Simulation summary

crystal & symmetry & theory & remark & result & experiment \\
\hline
Pr-Ni compound Pr3Ni & Pnma & DFT (r2SCAN) & - & bulk modulus −V(∂P/∂V) 36.2 GPa & - \\
La2SnSi & P21/m & DFT (r2SCAN) & - & net magnetic moment μ 0.00 Bohr magnetons per atom & - \\
Au-Zn-Ga compound Au8Zn2Ga & C2/m & DFT (r2SCAN) & - & interband ε_2 averaged over 800–2500 nm 46 & - \\
strontium iron osmium oxide Sr4FeOsO8 & Cmmm & r2SCAN+U shifted to the HSE06 gap & - & refractive index along the a axis at 589 nm 2.39; index of refraction along b at a wavelength of 589 nm 2.19; refractive index for 589 nm light polarised parallel to the c-axis 2.27 & - \\
Pd4BiSe & Imma & DFT (r2SCAN) & - & interband contribution to ε_2 at 0.5 eV 69; interband contribution to ε_2 at 0.75 eV 56; interband contribution to ε_2 at 1 eV 36; interband contribution to ε_2 at 1.25 eV 26; interband contribution to ε_2 at 1.5 eV 24; interband contribution to ε_2 at 2 eV 18 & - \\
Ti-Ga compound TiGa6 & P63/mmc & DFT (r2SCAN) & - & interband contribution to ε_2 at 0.5 eV 69; interband contribution to ε_2 at 0.75 eV 70; interband contribution to ε_2 at 1 eV 36; interband contribution to ε_2 at 1.25 eV 36; interband contribution to ε_2 at 1.5 eV 26; interband contribution to ε_2 at 2 eV 34 & - \\
bismuth scandium indium oxide Bi2ScInO6 & R3 & DFT (r2SCAN) & - & Sc–O nearest-neighbor distance 2.06 Å; In–O nearest-neighbor distance 2.12 Å; Bi–O nearest-neighbor distance 2.25 Å & - \\
bismuth indium telluride BiInTe3 & P21/m & r2SCAN+rVV10 & - & n(Bi 6s) per atom summed over filled states 2.0; centroid of the occupied Bi 6s PDOS (E_VBM = 0) -10.79 eV; n(Bi 6p) per atom summed over filled states 2.5; n(In 5s) per atom summed over filled states 1.1; centroid of the occupied In 5s PDOS (E_VBM = 0) -6.12 eV; n(In 5p) per atom summed over filled states 1.7 & - \\
Hg3MnO2F6 & P-3m1 & hybrid DFT (HSE06) & - & maximum absolute local magnetic moment on Mn (atomic-sphere integration) 2.55 Bohr magnetons & - \\
zirconium aluminum silicide Zr2AlSi & Pmmn & DFT (r2SCAN) & - & absorption cross section per particle volume (C_abs/V) for a small sphere immersed in water, 400 to 700 nm 14 μm²/μm³; absorption cross section per particle volume (C_abs/V) for a small sphere immersed in water, 700 to 1350 nm 6.0 μm²/μm³ & - \\
molybdenum rhodium boride MoRh2B4 & Immm & DFT (r2SCAN) & - & n(Mo 4d) per atom summed over filled states 5.1; barycentre of the filled part of the Mo 4d band referenced to the Fermi energy -4.40 eV; n(Rh 4d) per atom summed over filled states 8.0; barycentre of the filled part of the Rh 4d band referenced to the Fermi energy -3.93 eV; n(B 2p) per atom summed over filled states 2.5; barycentre of the filled part of the B 2p band referenced to the Fermi energy -6.31 eV & - \\
MoP5O15 & P21/m & r2SCAN+U+rVV10 shifted to the HSE06 gap & - & n(0) 1.70; clamped-ion dielectric permittivity ε(∞) 2.88; real part of the complex refractive index at 589 nm 1.77; optical anisotropy Δn in the long-wavelength limit 0.111; birefringence (λ = 589 nm) 0.200; threshold energy for direct absorption of 1 per micrometer 1.42 eV & - \\
C9H6O4Zn & P21/c & r2SCAN + SOC & - & spin splitting ΔE_VB 0.00 meV; spin-splitting parameter α of the valence band 0.00 eV Å; CB spin splitting 0.00 meV; linear spin-splitting coefficient of the conduction band 0.00 eV Å & - \\
MnCo4Sn6 & Cm & DFT (r2SCAN) & - & average Bader volume of Mn 15.7 Å3; average Bader volume of Co 14.0 Å3; average Bader volume of Sn 21.5 Å3 & - \\
rock salt potassium iodide & - & r2SCAN+rVV10 & - & bulk modulus 14 GPa & bulk modulus = 12 GPa (298 K) \\
rubidium thallium fluoride RbTl2F8 & C2/m & r2SCAN shifted to the HSE06 gap & - & index of refraction along b at a wavelength of 589 nm 1.63; refractive index at 589 nm in a direction 30° from the a axis 1.67; RI at 589 nm (26° from the c axis) 1.89 & - \\
thallium americium molybdenum oxide TlAmMo2O8 & P4/nnc & DFT (r2SCAN) & - & E(VB) − E(VB−1) in the spin channel of the valence-band maximum 0.00 eV; energy separation between the spin-up and spin-down valence-band maxima 1.77 eV & - \\
NdTbH2I4 & P-6m2 & r2SCAN+rVV10 & - & mean Bader charge on neodymium atoms 1.82 e; mean Bader charge on terbium atoms 1.85 e; mean Bader charge on hydrogen atoms -0.63 e; mean Bader charge on iodine atoms -0.60 e & - \\
SrTi4(AsO4)6 & R-3 & DFT (r2SCAN) & - & hole effective mass in the ab plane 21 m_e; hole effective mass along c 15 m_e & - \\
IrGa3 & P42/mnm & DFT (r2SCAN) & - & Ir–Ga nearest-neighbor distance 2.45 Å & - \\
barium iron hafnium oxide Ba3Fe2HfO8 & P-3m1 & r2SCAN+U & - & n(Ba 5p) per atom summed over filled states 5.9; centroid of the occupied Ba 5p PDOS (E_VBM = 0) -11.04 eV; n(Fe 3d) per atom summed over filled states 5.8; centroid of the occupied Fe 3d PDOS (E_VBM = 0) -4.77 eV; n(Hf 5d) per atom summed over filled states 1.8; centroid of the occupied Hf 5d PDOS (E_VBM = 0) -3.33 eV & - \\
mercury neptunium tin bromide HgNpSnBr6 & P312 & r2SCAN+rVV10 & - & average electron effective mass 19.00 m_e & - \\
Bi2ZnVO6 & P4mm & r2SCAN+U & - & average electron effective mass 0.41 m_e & - \\
KPt(PO4)2 & P-3 & DFT (r2SCAN) & - & plasma energy 0.76 eV; r.m.s. Fermi speed 1.05 ×10⁵ m/s; ρλ 127 ×10⁻¹⁶ Ω m²; lowest free-carrier plasma energy 0.27 eV; largest principal plasma frequency 0.91 eV; resistivity–mean free path product along the best axis 94.4 ×10⁻¹⁶ Ω m² & - \\
magnesium gallium oxide MgGa4O7 & C2/c & hybrid DFT (HSE06) & - & calculated minimum direct band gap 4.51 eV; calculated SOC-corrected band gap 4.51 eV & - \\
calcium nickel phosphide Ca2Ni2P & C2/c & DFT (r2SCAN) & - & g(E_F) 0.50 per eV per atom & - \\
Sc-Rh-Pd compound Sc5Rh4Pd & P4/mmm & DFT (r2SCAN) & - & optical dielectric constant (real part, 633 nm) -5.5; imaginary part of the dielectric function at 633 nm 10 & - \\
CrS2IO8 & C2/m & r2SCAN+U & - & magnitude of m_s(Cr) with SOC 2.42 Bohr magnetons & - \\
nickel rhodium silicide NiRhSi & P4/nmm & DFT (r2SCAN) & - & reflectivity (450 nm) 46 %; reflectivity (550 nm) 47 %; reflectivity (633 nm) 46 %; reflectivity (650 nm) 46 % & - \\
ordered Mg0.8Zn0.2In & P-1 & DFT (r2SCAN) & metallic, and in good metals electrons carry most of the heat & K/G 3.06; speed of sound (longitudinal) 3.56 km s⁻¹; sound velocity v_T (shear mode) 1.70 km s⁻¹; mean sound velocity v_m 1.91 km s⁻¹; T_D 202 K; κ_ph,min 0.49 W m-1 K-1 & - \\
SZO (SrZrO3) & Cmcm & GW (G0W0@r2SCAN) & - & calculated minimum direct band gap 5.70 eV; quasi-particle pole strength at the valence band top 0.77; quasiparticle residue at the bottom of the conduction band 0.82; calculated SOC-corrected band gap 5.69 eV; calculated lowest direct bandgap including spin-orbit interaction 5.69 eV & - \\
Mg-Pd-In compound Mg2Pd8In & C2/m & DFT (r2SCAN) & - & bare conduction-electron plasma energy E_p 4.41 eV; smallest principal value of unscreened ħω_p 3.53 eV; −Re(ε)/Im(ε) at a wavelength of 633 nm 0.40; solar absorptance of an opaque sample 36 %; visible light transmission (VLT) through a 10 nm film 26 %; bandwidth of hyperbolic dispersion 0.00 eV & - \\